First-principles data

According to PBEsol, Co2AgCu2 (R-3m, No. 166) has a heat of formation of 0.3 eV per atom. According to HSE06, NbMoCr3C2 (Cm, No. 8) (+1% strain applied along the [001] axis) has a mean atomic volume of 11 A^3/atom.